First-principles data

According to TM, tetragonal LaRhBN (#129) has a formation energy of -1.16 eV per atom.